Computed values

With DFT-PBEsol, we obtain for ZnY4Se7 (Cm, monoclinic) (remark: doubtful) a static k value of 29.
Calculations on Rb2Na2SeTe (P4mm, tetragonal) with DFT-PBEsol yield a static k value of 9.
With r2SCAN+D4, we obtain for CdMg4S4Se (I-4m2, tetragonal) a static k value of 7.
With DFT-PBEsol, we obtain for scheelite-type LaAsO4 (at 1.5 GPa) a static k value of 15.
Calculations on rhombohedral LaGaO3 (R-3c) (+3.6% biaxial strain in the (0001) plane) with DFT-r2SCAN yield a static k value of 37. Measurements on unstrained LaGaO3 (distorted perovskite, Pnma) find a static permittivity of 25.
With DFT-PBEsol, we obtain for Ca3BSbO3 (P63/mmc, hexagonal) a static k value of 14.
Calculations on β-TeO3 (+0.8% biaxial strain in the (10-10) plane) with DFT-r2SCAN yield a static k value of 13.
With DFT-r2SCAN, we obtain for Sc2In2AlN5 (R3m, rhombohedral) (at 4 GPa) a static k value of 33.
With DFT-PBEsol, we obtain for BeCdZn2S4 (R3m, rhombohedral) a static k value of 9.
With DFT-PBEsol, we obtain for Na2InScS4 (P-3m1, trigonal) a static k value of 15.
With DFT-PBEsol, we obtain for LaYTl2Te3S (Pm, monoclinic) (remark: doubtful) a static k value of 21.
With DFT-PBEsol, we obtain for Cs2LaLuS4 (P-3m1) a static k value of 13.
With DFT-PBEsol, we obtain for LaY3O6 (R3, rhombohedral) a static k value of 18.
Calculations on enargite-type Cu3PS4 with DFT-PBEsol (remark: doubtful) yield a static k value of 11.
With DFT-PBEsol, we obtain for Zn2Ga3AlO8 (R-3m, rhombohedral) a static k value of 11.
Calculations on MgCdZn2TeSe3 (Cm, monoclinic) (+0.75% shear strain between [010] and [001]) with DFT-r2SCAN yield a static k value of 9.